* gallium oxyhydroxide (GaO(OH)) (space group #8): r2SCAN largest e33 over all crystal orientations 0.75 C/m², d33,max 3.1 pC/N, largest g33 over all crystal orientations 30.5 mV m/N, maximum shear piezoelectric coefficient 4.4 pC/N, hydrostatic piezoelectric coefficient dh 3.6 pC/N, max. k_t² 2.2 %